DFT results

Ga5Al3As6Sb2 in Pm, #6, neutral Ga antisite on the Sb site (next to 1 Al and 3 Ga), 32-atom supercell, referenced to the pure elements by N12 (remark: doubtful) → formation energy E_f 1.4 eV
Ga4Al3Sb7 in P1, #1, neutral Al vacancy (site 1 of 2), 28-atom supercell, referenced to the pure elements by PBEsol → formation energy E_f 2.1 eV
Hf2GaAs3 in P-4m2, #115, Al-on-Ga substitution, 1 in every 8 substituted by r²SCAN → energy of substitution -0.1 eV
BaAsF in Cmcm, #63, (110) surface plane, slab thickness = 8.5 Å by MS-PBEl (remark: doubtful) → WF 1.9 eV
LaIrAs2, (11-20) film, about 10 Å thick (on the ordered crystal's own axes), with Ce for the outermost La by PBEsol → WF 3.9 eV
antifluorite Mg2Ge in Fm-3m, Be substituting for Mg, 1 in 32 by r²SCAN+SOC → energy of substitution 1.6 eV
InAlN2 in R3m, #160, C-on-N substitution (next to 1 Al and 3 In), 1 in every 16 substituted by PBEsol → calculated highest occupied to lowest unoccupied eigenvalue gap 0.000 eV
Ba2Rh in P-3m1, #164, neutral interstitial C atom, supercell size: 36 atoms, chemical potential limit: Ba-rich by PBEsol → formation energy E_f 0.2 eV
Rb3K3Cd6AsP5 in P31m by r²SCAN → hole effective mass mh* harmonically averaged over directions 0.121 mₑ, mixing energy relative to RbKCd2P2 and RbKCd2As2 in the P-3m1 structure 0.794 meV/atom
TiCoPtAl in I-4m2, #119 by MACE-MPA-0 (machine-learned potential) → bulk elastic modulus 203 GPa
Ba2CaMg3 in P4/mmm, #123, La-on-Ca substitution, 1 in every 4 substituted by r²SCAN → a-axis lattice constant 4.221 Å, lattice parameter c 12.85 Å, doped-site bond distance d_avg, averaged over the 8 nearest neighbours 3.476 Å, relative variation of the volume per atom -0.030 %
CePtIn in P-62m, (10-10) surface, 13.0 Å film by PBEsol → density of states N(E) averaged over approximately EF ± 0.2 eV 3.064 states/eV per atom